Relaxed structures from a DFT study of interstitial H in amorphous Ga-Sn-Zn oxide (Ga:Sn:Zn = 1:2:4)

They can include metastable forms and reference structures, such as a clean host or a free molecule. Learned potentials proposed many of the starting structures, and made any amorphous part.

A periodic cell (Ga10HO95Sn20Zn40, charge +1), relaxed in r2SCAN:
166
Lattice="12.7507 0 0 0 12.7507 0 0 0 12.7507" pbc="T T T"
O 4.292 11.983 0.093
O 7.283 6.585 0.244
Sn 9.251 6.712 0.209
O 4.056 7.07 0.42
Zn 0.836 8.738 0.353
O 0.17 2.059 0.557
Ga 3.748 0.874 0.703
Zn 8.62 0.698 0.775
O 11.009 7.551 0.805
Ga 5.637 10.845 0.752
Zn 10.984 11.097 0.838
O 10.084 2.068 0.938
O 2.488 4.127 0.898
Zn 0.78 0.26 1.044
O 10.107 4.988 1.028
O 2.256 9.923 0.954
Sn 4.169 5.193 1.082
O 7.228 9.42 1.24
Zn 6.621 3.179 1.279
Sn 12.089 5.83 1.295
O 5.088 1.833 1.439
Zn 3.53 8.534 1.482
O 6.76 12.064 1.615
O 0.858 7.134 1.654
O 2.455 0.408 1.948
O 12.419 11.756 1.924
Zn 6.894 7.498 1.962
Zn 11.708 2.505 2.064
O 5.794 4.647 2.106
O 4.712 9.989 2.102
O 7.614 1.774 2.186
O 10.055 9.887 2.219
Sn 8.307 10.842 2.275
O 8.825 7.057 2.363
O 12.594 4.255 2.522
Zn 3.138 11.229 2.527
O 9.342 12.556 2.483
Zn 1.849 4.268 2.871
Zn 9.256 5.167 2.868
O 3.457 5.401 2.939
Sn 5.973 0.759 2.97
Sn 10.429 8.159 3.081
O 11.126 6.227 3.333
O 12.366 8.919 3.325
O 3.1 8.126 3.384
Ga 12.713 10.809 3.443
Sn 1.199 7.682 3.629
O 4.412 12.466 3.585
Sn 9.06 1.535 3.674
O 11.084 1.842 3.719
O 8.733 3.618 3.725
O 6.017 7.588 3.685
Zn 5.803 9.6 3.687
Zn 2.966 1.038 3.821
Zn 4.727 3.961 3.804
O 1.797 10.792 3.946
Zn 4.286 6.702 4.027
O 7.492 10.388 4.001
O 2.798 3.064 4.126
O 5.519 2.287 4.262
O 1.117 5.842 4.331
H 3.839 8.945 4.395
O 7.326 0.526 4.628
Sn 12.107 5.018 4.699
O 11.846 11.363 4.935
O 9.905 8.58 4.972
O 4.288 9.607 5.045
O 4.982 5.337 5.311
O 1.896 0.888 5.438
O 0.174 3.293 5.411
Zn 6.62 6.707 5.386
Zn 7.657 11.546 5.54
Ga 11.221 2.249 5.55
Zn 8.627 4.243 5.564
O 1.44 8.389 5.558
O 9.463 1.495 5.727
O 8.432 6.231 5.736
Ga 6.383 1.857 5.827
O 10.596 4.068 5.756
Sn 2.402 10.125 5.793
Zn 10.703 10.207 5.909
Zn 0.398 12.499 5.853
Sn 2.058 2.793 6.014
O 11.77 6.295 6.296
O 7.151 3.416 6.449
Sn 9.886 7.37 6.624
O 11.793 0.855 6.758
O 4.088 2.723 6.793
O 5.575 7.588 6.844
O 6.652 10.501 6.794
Ga 4.311 4.632 6.87
Zn 0.343 7.615 6.923
O 9.182 11.13 6.855
Ga 5.23 9.422 7.048
O 1.325 11.236 6.973
Zn 9.824 0.178 7.149
O 2.438 4.699 7.164
O 11.378 8.781 7.153
O 5.952 0.789 7.253
O 3.521 9.879 7.521
Zn 11.267 4.769 7.662
O 1.212 2.471 7.908
Ga 7.91 10.124 8.142
Zn 7.074 4.101 8.208
O 9.811 5.973 8.173
O 8.805 8.413 8.202
Ga 12.375 1.6 8.332
O 11.077 2.929 8.348
O 5.414 5.116 8.286
Sn 4.582 1.498 8.455
Zn 2.405 11.215 8.626
O 1.079 7.677 8.695
Sn 5.775 7.081 8.791
O 6.201 9.115 8.879
Zn 11.966 9.289 8.871
Sn 1.789 4.066 9.045
O 3.099 0.262 9.059
O 9.835 0.573 9.126
O 12.566 5.024 9.237
Ga 9.691 2.389 9.418
O 8.046 3.123 9.44
O 3.528 2.942 9.487
O 0.758 10.296 9.547
O 0.224 0.406 9.592
Zn 2.276 8.821 9.738
O 7.904 11.183 9.691
Sn 9.25 7.055 9.753
O 7.285 6.333 9.889
O 4.308 7.653 10.007
O 10.823 10.595 10.035
O 11.377 7.687 10.137
O 5.649 1.191 10.199
Sn 0.455 6.648 10.336
O 2.201 5.485 10.366
Zn 5.041 9.566 10.359
O 3.309 10.344 10.363
Sn 1.96 1.11 10.493
O 1.01 2.88 10.599
Sn 9.456 12.012 10.696
Zn 6.456 12.221 10.722
Zn 11.315 4.559 10.791
Sn 12.563 11.462 10.831
Zn 7.168 2.196 10.909
O 10.417 2.904 11.063
O 9.68 5.682 11.202
Zn 4.205 3.21 11.265
Zn 3.399 6.658 11.386
O 1.566 7.867 11.466
O 9.049 8.265 11.468
Zn 10.861 9.033 11.54
O 8.083 0.555 11.607
Zn 6.735 5.349 11.608
O 6.148 10.489 11.703
O 1.396 12.359 11.822
O 11.164 12.603 11.767
O 4.842 4.834 11.881
O 3.161 1.778 11.968
O 12.616 5.288 12.128
Zn 7.852 9.631 12.109
Zn 2.818 10.901 12.135
Zn 11.384 1.677 12.213
O 7.414 3.565 12.275
Zn 1.186 3.561 12.433
O 12.263 10.027 12.35
O 9.229 10.994 12.546
Zn 9.309 3.52 12.67

A periodic cell (Ga10HO95Sn20Zn40, charge +1), relaxed in HSE06:
166
Lattice="12.7507 0 0 0 12.7507 0 0 0 12.7507" pbc="T T T"
O 4.289 11.971 0.118
Sn 9.266 6.717 0.207
O 7.31 6.58 0.257
Zn 0.827 8.74 0.335
O 4.034 7.057 0.422
O 0.155 2.05 0.556
Ga 3.748 0.865 0.706
Zn 8.613 0.693 0.788
O 11.003 7.543 0.835
Ga 5.648 10.851 0.762
Zn 10.99 11.056 0.844
O 10.068 2.068 0.929
O 2.502 4.109 0.891
O 2.254 9.912 0.933
O 10.113 4.994 1.017
Zn 0.774 0.254 1.056
Sn 4.155 5.195 1.086
Zn 6.601 3.162 1.269
Sn 12.087 5.836 1.3
O 7.25 9.437 1.259
O 5.096 1.803 1.439
Zn 3.519 8.531 1.481
O 6.769 12.057 1.638
O 0.841 7.138 1.659
O 2.453 0.411 1.948
O 12.419 11.733 1.928
Zn 6.925 7.512 1.974
Zn 11.688 2.523 2.055
O 5.761 4.623 2.096
O 4.719 9.978 2.091
O 7.61 1.771 2.204
O 10.035 9.878 2.237
Sn 8.302 10.841 2.323
O 8.841 7.055 2.367
O 12.593 4.267 2.508
Zn 3.144 11.226 2.525
O 9.324 12.551 2.503
Zn 1.847 4.268 2.869
Zn 9.276 5.159 2.855
O 3.444 5.41 2.932
Sn 5.975 0.759 2.976
Sn 10.432 8.147 3.081
O 11.125 6.217 3.341
O 12.361 8.909 3.329
O 3.082 8.121 3.377
Ga 12.72 10.799 3.451
Sn 1.192 7.684 3.622
O 4.417 12.47 3.574
Sn 9.053 1.537 3.68
O 11.069 1.845 3.708
O 8.742 3.614 3.72
O 6.017 7.58 3.686
Zn 5.787 9.589 3.693
Zn 2.972 1.041 3.828
Zn 4.72 3.963 3.809
O 1.8 10.784 3.949
Zn 4.281 6.703 4.023
O 7.474 10.384 4.024
O 2.793 3.076 4.136
O 5.502 2.276 4.262
O 1.093 5.859 4.33
H 3.817 8.95 4.375
O 7.318 0.532 4.632
Sn 12.103 5.025 4.707
O 11.861 11.347 4.943
O 9.914 8.553 4.97
O 4.264 9.595 5.03
O 4.972 5.341 5.318
O 1.885 0.914 5.433
O 0.177 3.308 5.401
Zn 6.615 6.715 5.397
Ga 11.222 2.25 5.533
O 1.434 8.395 5.547
Zn 8.629 4.247 5.553
Zn 7.637 11.551 5.557
O 9.473 1.483 5.71
O 10.604 4.064 5.747
Ga 6.369 1.856 5.823
O 8.428 6.234 5.77
Sn 2.411 10.111 5.787
Zn 10.697 10.194 5.903
Zn 0.406 12.498 5.857
Sn 2.054 2.806 6.011
O 11.759 6.287 6.298
O 7.163 3.395 6.442
Sn 9.888 7.366 6.633
O 11.802 0.871 6.751
O 4.064 2.736 6.8
O 6.653 10.506 6.824
Ga 4.305 4.638 6.876
Zn 0.338 7.612 6.906
O 5.585 7.596 6.866
O 9.184 11.133 6.851
O 1.368 11.247 6.953
Zn 9.835 0.181 7.148
Ga 5.245 9.422 7.102
O 5.909 0.803 7.245
O 2.437 4.709 7.173
O 11.371 8.77 7.151
O 3.531 9.882 7.508
Zn 11.266 4.768 7.668
O 1.213 2.496 7.901
Ga 7.932 10.125 8.144
Zn 7.079 4.084 8.194
O 9.823 5.989 8.185
O 8.815 8.411 8.21
Ga 12.388 1.614 8.321
O 5.434 5.125 8.268
O 11.082 2.928 8.354
Sn 4.568 1.512 8.461
Zn 2.435 11.229 8.614
O 1.047 7.702 8.695
Sn 5.789 7.074 8.797
O 6.205 9.104 8.891
Zn 11.987 9.275 8.866
Sn 1.805 4.067 9.043
O 3.085 0.295 9.069
O 9.824 0.578 9.126
O 12.573 5.022 9.248
Ga 9.701 2.389 9.421
O 8.055 3.114 9.432
O 3.562 2.984 9.47
O 0.764 10.327 9.535
O 0.223 0.429 9.595
O 7.926 11.176 9.69
Sn 9.249 7.056 9.758
Zn 2.242 8.842 9.762
O 7.293 6.343 9.893
O 4.338 7.632 10.018
O 10.837 10.611 10.006
O 11.375 7.682 10.141
O 5.661 1.177 10.17
O 2.192 5.499 10.342
Sn 0.451 6.649 10.317
Zn 5.043 9.536 10.384
O 3.32 10.339 10.359
Sn 1.949 1.104 10.509
O 1.057 2.888 10.601
Sn 9.468 12.015 10.685
Zn 6.475 12.211 10.705
Zn 11.315 4.575 10.802
Sn 12.56 11.472 10.816
Zn 7.178 2.178 10.895
O 10.424 2.915 11.06
O 9.682 5.695 11.206
Zn 4.167 3.227 11.273
Zn 3.403 6.647 11.378
O 1.548 7.858 11.45
O 9.046 8.253 11.469
Zn 10.83 9.081 11.488
O 8.094 0.538 11.606
Zn 6.733 5.35 11.629
O 6.15 10.487 11.714
O 11.168 12.609 11.733
O 1.387 12.356 11.811
O 4.835 4.837 11.897
O 3.179 1.749 11.954
O 12.616 5.292 12.144
Zn 7.863 9.642 12.126
Zn 2.823 10.91 12.128
Zn 11.365 1.671 12.215
O 7.406 3.551 12.271
O 12.258 10.031 12.32
Zn 1.159 3.569 12.451
O 9.276 10.968 12.496
Zn 9.304 3.525 12.658

A periodic cell (Ga10HO95Sn20Zn40, charge -1), relaxed in r2SCAN:
166
Lattice="12.7507 0 0 0 12.7507 0 0 0 12.7507" pbc="T T T"
Sn 9.229 6.711 0.147
O 4.252 11.992 0.142
O 7.278 6.569 0.345
Zn 0.802 8.743 0.289
O 4.041 6.99 0.385
O 0.132 2.023 0.566
Zn 8.582 0.7 0.84
Ga 3.69 0.863 0.771
O 10.959 7.558 0.807
Ga 5.633 10.886 0.788
Zn 10.944 11.057 0.812
O 10.063 2.039 0.917
O 2.249 9.91 0.88
Zn 0.75 0.211 0.984
O 2.332 4.145 1.042
O 10.066 4.994 1.005
Sn 4.069 5.129 1.139
Zn 6.567 3.182 1.3
Sn 12.054 5.808 1.273
O 7.242 9.453 1.281
Zn 3.513 8.502 1.417
O 5.05 1.82 1.485
O 0.819 7.116 1.584
O 6.748 12.085 1.685
O 12.374 11.733 1.889
O 2.376 0.393 1.983
Zn 6.91 7.528 2.047
Zn 11.672 2.452 2.067
O 5.751 4.642 2.147
O 4.682 9.976 2.07
O 7.585 1.795 2.238
O 9.989 9.927 2.233
O 8.816 7.071 2.384
O 12.497 4.219 2.545
Sn 8.225 10.834 2.458
Zn 3.105 11.2 2.479
O 9.282 12.551 2.555
Zn 9.206 5.194 2.853
Sn 5.943 0.794 3.049
Zn 1.823 4.291 2.965
O 3.461 5.448 3.011
Sn 10.432 8.169 3.02
O 11.123 6.244 3.279
O 3.055 8.179 3.291
O 12.365 8.92 3.259
Ga 12.71 10.802 3.414
Sn 1.198 7.66 3.541
O 4.367 12.492 3.578
Sn 9.021 1.545 3.738
O 11.052 1.817 3.738
O 8.74 3.642 3.742
Zn 5.589 9.569 3.747
Zn 2.908 1.037 3.838
O 6.021 7.598 3.762
Zn 4.742 4.041 3.879
O 1.788 10.793 3.898
Zn 4.237 6.839 4.061
O 7.306 10.401 4.124
O 2.811 3.078 4.166
O 1.103 5.81 4.244
O 5.547 2.353 4.327
Sn 12.083 4.993 4.612
O 7.296 0.532 4.707
O 9.906 8.629 4.907
O 11.858 11.378 4.902
O 4.42 9.793 5.249
O 0.171 3.304 5.417
O 4.936 5.436 5.381
O 1.876 0.926 5.463
Zn 6.605 6.743 5.513
O 1.464 8.329 5.472
Ga 11.226 2.252 5.561
Zn 8.64 4.304 5.578
O 10.606 4.078 5.738
O 8.464 6.286 5.732
Sn 2.487 10.023 5.677
Zn 7.513 11.5 5.716
O 9.447 1.549 5.773
Zn 0.427 12.464 5.839
Ga 6.431 1.947 5.895
Zn 10.655 10.269 5.876
Sn 2.055 2.824 6.048
O 11.818 6.324 6.142
O 7.166 3.522 6.507
Sn 9.96 7.426 6.559
O 11.807 0.838 6.737
O 4.079 2.76 6.826
Zn 0.359 7.607 6.836
O 1.479 11.222 6.848
O 9.154 11.168 6.795
Ga 4.293 4.69 6.938
Ga 5.124 9.384 6.929
O 5.677 7.625 7.044
O 11.461 8.836 7.046
Zn 9.81 0.169 7.137
O 6.56 10.487 7.105
O 2.405 4.706 7.196
O 5.989 0.851 7.308
Zn 11.398 4.774 7.581
O 3.412 9.625 7.617
O 1.212 2.484 7.933
O 10.142 6.106 8.106
Zn 7.211 4.366 8.246
O 8.998 8.514 8.184
Ga 12.379 1.588 8.313
O 11.115 2.95 8.311
O 5.294 5.073 8.404
Ga 7.822 9.981 8.365
Sn 4.579 1.55 8.457
O 1.032 7.688 8.619
Zn 2.413 11.236 8.567
Zn 12.015 9.279 8.802
O 3.134 0.262 9.047
O 7.643 6.119 9.036
Sn 5.826 6.997 8.999
O 9.911 0.598 9.105
Sn 1.79 4.077 9.101
O 12.598 5.037 9.239
O 8.034 3.018 9.337
Zn 2.486 8.79 9.347
Ga 9.716 2.417 9.366
O 6.568 8.893 9.4
O 0.798 10.313 9.471
O 0.26 0.397 9.552
O 3.455 2.867 9.565
Sn 9.326 7.051 9.647
O 7.883 11.316 9.681
O 4.142 7.76 9.865
O 10.847 10.626 9.933
O 11.394 7.747 10.144
O 5.599 1.323 10.311
Sn 0.464 6.713 10.298
Zn 5.071 9.616 10.335
O 3.364 10.406 10.302
O 2.204 5.532 10.371
Sn 1.971 1.125 10.475
O 0.967 2.875 10.626
Sn 9.489 12.035 10.652
Zn 11.338 4.572 10.775
H 5.947 6.404 10.791
Sn 12.586 11.439 10.779
Zn 6.473 12.291 10.802
Zn 7.278 2.235 10.901
O 10.412 2.921 11.036
O 9.683 5.691 11.145
Zn 4.44 2.87 11.267
Zn 3.332 6.815 11.357
O 1.561 7.91 11.431
O 8.974 8.218 11.405
Zn 10.738 9.141 11.461
O 8.105 0.559 11.648
O 11.191 12.609 11.717
O 6.153 10.57 11.757
O 1.393 12.342 11.791
Zn 6.506 5.312 11.855
O 3.06 1.759 12.05
O 4.763 4.48 12.11
O 12.597 5.275 12.131
Zn 7.816 9.617 12.114
Zn 2.836 10.877 12.064
Zn 11.373 1.68 12.179
O 7.422 3.575 12.313
O 12.23 10.023 12.297
O 9.321 10.87 12.373
Zn 1.208 3.501 12.462
Zn 9.318 3.519 12.663

A periodic cell (Ga10HO95Sn20Zn40, charge -1), relaxed in HSE06:
166
Lattice="12.7507 0 0 0 12.7507 0 0 0 12.7507" pbc="T T T"
Sn 9.243 6.716 0.142
O 4.231 11.96 0.187
O 7.303 6.578 0.344
Zn 0.789 8.727 0.27
O 4.013 6.963 0.385
O 0.116 2.008 0.575
Ga 3.692 0.851 0.779
O 10.957 7.543 0.822
Ga 5.642 10.884 0.8
Zn 10.954 11.016 0.811
Zn 8.576 0.705 0.855
O 10.051 2.041 0.915
O 2.246 9.878 0.855
Zn 0.748 0.207 0.999
O 10.051 5.004 1.008
O 2.357 4.09 1.058
Sn 4.054 5.113 1.142
Zn 6.547 3.164 1.294
Sn 12.039 5.801 1.302
O 7.257 9.472 1.285
Zn 3.506 8.489 1.419
O 5.062 1.786 1.487
O 0.799 7.105 1.596
O 6.752 12.08 1.701
O 12.381 11.705 1.885
O 2.377 0.397 1.988
Zn 11.655 2.46 2.07
O 5.723 4.62 2.144
Zn 6.937 7.552 2.051
O 4.692 9.955 2.063
O 9.977 9.917 2.242
O 7.582 1.792 2.259
O 8.827 7.078 2.389
Sn 8.227 10.84 2.471
Zn 3.121 11.199 2.462
O 12.484 4.223 2.57
O 9.267 12.552 2.574
Zn 9.207 5.193 2.849
Zn 1.822 4.293 2.971
O 3.451 5.452 3.002
Sn 10.434 8.163 3.022
Sn 5.95 0.791 3.06
O 11.118 6.242 3.287
O 3.047 8.17 3.29
O 12.363 8.909 3.261
Ga 12.728 10.789 3.411
Sn 1.197 7.661 3.531
O 4.375 12.495 3.571
Sn 9.013 1.548 3.75
O 11.036 1.813 3.737
O 8.743 3.639 3.744
Zn 5.59 9.563 3.747
Zn 2.917 1.041 3.847
O 6.024 7.594 3.761
Zn 4.735 4.037 3.885
O 1.804 10.782 3.885
Zn 4.241 6.83 4.051
O 7.309 10.402 4.123
O 2.809 3.091 4.184
O 1.085 5.829 4.246
O 5.535 2.339 4.334
Sn 12.083 5 4.618
O 7.294 0.54 4.713
O 9.912 8.608 4.904
O 11.888 11.361 4.9
O 4.423 9.794 5.252
O 0.173 3.322 5.424
O 4.931 5.434 5.388
O 1.865 0.952 5.458
Zn 6.6 6.746 5.52
O 1.464 8.352 5.45
Ga 11.225 2.259 5.551
Zn 8.64 4.299 5.576
O 10.613 4.08 5.73
Sn 2.498 10.025 5.659
Zn 7.525 11.489 5.721
O 9.45 1.559 5.766
O 8.461 6.287 5.753
Zn 0.433 12.469 5.839
Ga 6.421 1.945 5.9
Zn 10.65 10.267 5.851
Sn 2.052 2.836 6.05
O 11.802 6.324 6.141
O 7.173 3.508 6.515
Sn 9.955 7.424 6.56
O 11.815 0.856 6.734
O 4.059 2.766 6.835
Zn 0.341 7.629 6.794
O 1.527 11.24 6.821
O 9.177 11.192 6.76
Ga 4.288 4.69 6.941
Ga 5.13 9.384 6.927
O 11.445 8.833 7.037
Zn 9.816 0.185 7.139
O 5.685 7.633 7.062
O 6.571 10.474 7.119
O 2.406 4.706 7.206
O 5.952 0.863 7.311
Zn 11.387 4.774 7.584
O 3.422 9.633 7.602
O 1.216 2.501 7.932
O 10.138 6.117 8.105
O 8.996 8.509 8.192
Ga 12.392 1.603 8.305
O 11.122 2.952 8.322
Zn 7.214 4.363 8.254
O 5.307 5.09 8.387
Ga 7.801 9.951 8.394
Sn 4.561 1.563 8.464
O 1.05 7.724 8.568
Zn 2.415 11.255 8.561
Zn 12.007 9.316 8.779
Sn 5.831 6.992 9.006
O 3.115 0.294 9.062
O 9.889 0.606 9.113
Sn 1.806 4.071 9.103
O 7.647 6.125 9.06
O 12.601 5.046 9.25
O 8.054 3.031 9.35
Zn 2.531 8.792 9.288
Ga 9.731 2.423 9.381
O 6.562 8.878 9.42
O 3.485 2.907 9.549
O 0.786 10.349 9.452
O 0.25 0.423 9.565
Sn 9.329 7.048 9.647
O 7.896 11.3 9.687
O 4.15 7.754 9.868
O 10.848 10.645 9.917
O 11.404 7.751 10.112
Sn 0.476 6.747 10.206
O 5.605 1.323 10.293
O 2.19 5.556 10.327
O 3.363 10.402 10.289
Zn 5.067 9.599 10.366
Sn 1.954 1.119 10.496
O 1.012 2.884 10.632
Sn 9.491 12.04 10.648
Zn 11.361 4.592 10.807
H 5.926 6.394 10.786
Sn 12.578 11.448 10.77
Zn 6.489 12.293 10.79
Zn 7.282 2.229 10.894
O 10.427 2.934 11.042
O 9.71 5.714 11.149
Zn 4.423 2.871 11.267
Zn 3.307 6.816 11.354
O 1.524 7.881 11.415
O 8.983 8.212 11.399
Zn 10.731 9.16 11.414
O 8.113 0.55 11.646
O 11.187 12.61 11.695
O 6.15 10.578 11.764
O 1.378 12.337 11.783
Zn 6.502 5.312 11.881
O 3.089 1.71 12.032
O 4.768 4.465 12.132
Zn 7.825 9.627 12.115
Zn 2.827 10.876 12.055
Zn 11.355 1.671 12.189
O 12.594 5.189 12.217
O 7.42 3.561 12.318
O 12.226 10.022 12.268
O 9.341 10.863 12.349
Zn 1.149 3.531 12.495
Zn 9.319 3.525 12.659

A periodic cell (Ga10HO95Sn20Zn40, charge -1), relaxed in r2SCAN:
166
Lattice="12.7507 0 0 0 12.7507 0 0 0 12.7507" pbc="T T T"
O 7.288 6.574 0.114
O 4.316 11.987 0.087
Sn 9.223 6.687 0.178
Zn 0.925 8.655 0.242
O 3.372 7.039 0.329
O 0.188 2.029 0.581
Ga 3.756 0.861 0.708
Ga 5.677 10.888 0.793
Zn 10.982 10.989 0.818
Zn 8.605 0.678 0.853
O 10.103 2.016 0.929
O 2.62 4.111 0.917
O 10.932 7.526 0.867
O 2.266 9.915 0.886
Zn 0.771 0.193 1.008
O 10.032 4.953 1.036
Sn 4.198 5.42 1.123
Zn 6.565 3.161 1.257
Sn 12.019 5.776 1.312
O 7.266 9.474 1.307
O 5.098 1.799 1.453
Zn 3.612 8.548 1.461
O 0.769 7.097 1.599
H 5.226 7.232 1.583
O 6.787 12.096 1.684
O 2.433 0.398 1.924
O 12.377 11.718 1.897
Zn 6.78 7.529 1.981
Zn 11.705 2.445 2.079
O 5.753 4.609 2.106
O 4.702 10.051 2.109
O 7.614 1.802 2.226
O 8.716 7.04 2.349
O 10.002 9.908 2.276
O 12.576 4.21 2.543
Sn 8.249 10.841 2.487
Zn 3.105 11.223 2.499
O 9.307 12.552 2.59
Zn 1.895 4.319 2.847
Zn 9.137 5.165 2.872
Sn 5.962 0.803 3.032
O 3.467 5.508 2.999
Sn 10.382 8.118 3.025
O 11.043 6.172 3.318
O 3.053 8.236 3.334
O 12.323 8.878 3.296
Ga 12.675 10.761 3.418
Sn 1.205 7.662 3.525
O 4.379 12.523 3.58
Sn 9.023 1.541 3.75
O 11.055 1.84 3.748
Zn 2.927 1.068 3.784
O 8.704 3.619 3.789
Zn 4.725 4.056 3.814
Zn 5.618 9.599 3.78
O 6.055 7.679 3.91
O 1.754 10.819 3.893
Zn 4.285 6.888 4.045
O 2.804 3.097 4.124
O 7.334 10.447 4.161
O 5.536 2.376 4.291
O 1.073 5.832 4.272
Sn 12.082 4.977 4.65
O 7.289 0.563 4.707
O 9.856 8.556 4.922
O 11.825 11.336 4.916
O 4.412 9.93 5.253
O 1.856 0.925 5.392
O 0.166 3.293 5.442
O 4.953 5.412 5.359
Zn 6.622 6.725 5.481
O 1.421 8.359 5.458
Ga 11.23 2.224 5.581
Zn 8.62 4.235 5.628
Sn 2.473 10.028 5.657
Zn 7.479 11.574 5.736
O 9.466 1.495 5.787
O 10.592 4.041 5.76
O 8.434 6.21 5.762
Zn 10.604 10.213 5.847
Zn 0.425 12.446 5.803
Ga 6.345 1.952 5.885
Sn 2.067 2.806 6.008
O 11.744 6.278 6.234
O 7.136 3.48 6.565
Sn 9.895 7.358 6.59
O 11.815 0.796 6.746
O 4.104 2.736 6.827
Zn 0.301 7.621 6.78
O 1.489 11.234 6.838
Ga 4.308 4.654 6.892
Ga 5.118 9.476 6.909
O 9.13 11.107 6.859
O 5.679 7.696 6.956
O 11.376 8.797 7.066
O 6.554 10.555 7.119
Zn 9.816 0.128 7.16
O 2.417 4.673 7.154
O 5.945 0.804 7.256
Zn 11.279 4.739 7.622
O 3.413 9.607 7.633
O 1.223 2.435 7.91
O 9.837 5.936 8.137
O 8.872 8.376 8.18
Ga 12.384 1.55 8.317
O 11.105 2.899 8.325
Zn 7.127 4.268 8.328
O 5.356 5.157 8.325
Ga 7.882 10.017 8.299
Sn 4.615 1.518 8.506
O 1.072 7.699 8.515
Zn 2.44 11.235 8.546
Sn 5.825 7.096 8.85
Zn 12.017 9.345 8.756
O 3.111 0.279 9.046
Sn 1.776 4.029 9.037
O 9.89 0.577 9.123
O 12.546 5.01 9.212
O 6.551 8.931 9.323
Ga 9.715 2.392 9.409
O 8.049 3.061 9.433
Zn 2.463 8.801 9.408
O 0.814 10.33 9.442
O 3.539 2.954 9.547
O 0.261 0.403 9.594
O 7.364 6.098 9.747
Sn 9.284 7.01 9.722
O 7.959 11.234 9.708
O 4.266 7.682 9.929
O 10.887 10.62 9.939
O 11.361 7.719 10.029
Sn 0.438 6.726 10.139
O 5.694 1.117 10.201
O 2.156 5.517 10.261
O 3.38 10.362 10.314
Zn 5.097 9.597 10.369
Sn 1.986 1.117 10.501
O 1.038 2.892 10.643
Sn 9.524 12.018 10.689
Zn 6.504 12.183 10.745
Zn 11.385 4.539 10.828
Sn 12.628 11.419 10.804
Zn 7.189 2.131 10.91
O 10.444 2.89 11.059
O 9.761 5.672 11.184
O 1.488 7.956 11.249
Zn 3.31 6.693 11.26
Zn 4.04 3.372 11.397
O 9.049 8.228 11.416
Zn 10.808 9.107 11.426
Zn 6.755 5.272 11.569
O 8.141 0.517 11.664
O 11.237 12.589 11.737
O 6.197 10.501 11.768
O 1.438 12.341 11.807
O 4.837 4.963 11.888
O 3.186 1.777 11.976
Zn 2.878 10.864 12.085
Zn 11.416 1.659 12.206
O 12.62 5.17 12.222
Zn 7.875 9.595 12.159
O 7.411 3.506 12.271
O 12.282 9.973 12.292
O 9.369 10.855 12.404
Zn 1.2 3.583 12.531
Zn 9.312 3.468 12.668
